First-principles data

alpha-cristobalite SiO2 (101) surface carrying 4.9 × 10¹⁴ single silanols/cm², band of the Hf-Cl stretch of Cl bonded to Hf (2 modes per cell) at the reacting site after the step O-HfCl3* + tBuOH → O-HfCl2(OtBu)* + HCl (earlier: HfCl4 binds at O-H and loses Cl as HCl), 1.6 nm² supercell by PBEsol (remark: such values missed their lab check in r2SCAN+rVV10; the product may have lower forms; less sure, as it couples to atoms that were held) → intensity-weighted mean harmonic frequency 349 cm^-1